Computed values

DFT (PBEsol) run on Na3PS2Se2 (P21) finished: mean distance from P to its 4 nearest neighbours = 2.148 Å
DFT (PBEsol) run on Ga4AlP4Sb (Cm) finished: mean distance from P to its 4 nearest neighbours = 2.375 Å
DFT (PBEsol) run on InAl3AsP3 (Cm) finished: mean distance from P to its 4 nearest neighbours = 2.417 Å, mean distance from As to its 4 nearest neighbours = 2.484 Å
DFT (PBE) run on Mg2Ge2AsP3 (C2) finished: mean distance from P to its 4 nearest neighbours = 2.460 Å, mean distance from As to its 4 nearest neighbours = 2.542 Å
DFT (PBE) run on In2Ga3AlAs3P3 (P1) finished: mean distance from P to its 4 nearest neighbours = 2.461 Å
DFT (PBEsol) run on BaMoAsPO8 (Cm) finished: mean distance from P to its 4 nearest neighbours = 1.550 Å, mean distance from As to its 4 nearest neighbours = 1.715 Å
DFT (PBE) run on In3Al3P2Sb4 (Cm) finished: mean distance from P to its 4 nearest neighbours = 2.555 Å
r2SCAN meta-GGA run on AgPS3 (C2/m) finished: mean distance from P to its 4 nearest neighbours = 2.060 Å
r2SCAN meta-GGA run on Ga4P3N (Cm) finished: mean distance from P to its 4 nearest neighbours = 2.276 Å, mean distance from N to its 4 nearest neighbours = 2.041 Å
DFT (PBEsol) run on Ga6P5N (Cm) finished: mean distance from P to its 4 nearest neighbours = 2.299 Å, mean distance from N to its 4 nearest neighbours = 1.992 Å
DFT (PBE) run on In5GaP2As4 (Pm) finished: mean distance from P to its 4 nearest neighbours = 2.574 Å
DFT (PBE) run on In2Ga3AlAs5P (P1) finished: mean distance from P to its 4 nearest neighbours = 2.465 Å